## SiH2I adsorbed on the mixed nickel/silicon-terminated (111) face of NiSi already covered with 8.6 CO species per square nanometer, slab area 1.16 × 10⁻¹⁴ cm² per cell
rev-vdW-DF2 results
remark: the surface itself rearranges; the layer rearranges into a higher form than its reference, and a lower one may exist
shortest adsorbate-surface Si-Si bond length: 2.40 Å
length of the Si–H bond in the adsorbed state: 1.49 Å
length of the Si–I bond in the adsorbed state: 2.44 Å

## SiH2I on NbSi2(10-12) with Si termination and an I precoverage of 5.2 per nm², slab area 1.53 × 10⁻¹⁴ cm² per cell
rev-vdW-DF2 results
remark: the surface itself rearranges; an adsorbed state may be short-lived
shortest adsorbate-surface Si-Si bond length: 2.36 Å
longest Si–H bond in the adsorbed species: 1.50 Å
length of the Si–I bond in the adsorbed state: 2.48 Å

## SiH2Cl* on Si-terminated NiSi2(111) precovered by PF3* at 1.7 nm⁻², slab area 1.15 × 10⁻¹⁴ cm² per cell
rev-vdW-DF2 results
remark: an adsorbed state may be short-lived
shortest adsorbate-surface Si-Si bond length: 2.33 Å
length of the Si–H bond in the adsorbed state: 1.50 Å
length of the Si–Cl bond in the adsorbed state: 2.09 Å

## SiCl_ad on the Si termination of tetragonal WSi2(112) already bearing O adatoms at an areal density of 14.5 nm⁻², slab area 1.24 × 10⁻¹⁴ cm² per cell
rev-vdW-DF2 results
remark: the surface itself rearranges; the layer rearranges into a higher form than its reference, and a lower one may exist; the layer has a lower arrangement that the search missed; may include a further rebuilding of the surface
shortest adsorbate-surface Si-Si bond length: 2.33 Å
closest Si(ads)–W(surf) contact: 2.44 Å
length of the Si–Cl bond in the adsorbed state: 2.06 Å

## SiH2I adsorbed on Si-terminated tetragonal MoSi2(112) precovered with 4.0 PF3 per nm², 1.24 nm² cell
rev-vdW-DF2 results
remark: the surface itself rearranges; the layer rearranges into a lower form than its reference; an adsorbed state may be short-lived; the layer has a lower arrangement that the search missed; the search may have missed a lower arrangement of the layer
shortest adsorbate-surface Si-Si bond length: 2.37 Å
longest Si–H bond in the adsorbed species: 1.50 Å
length of the Si–I bond in the adsorbed state: 2.47 Å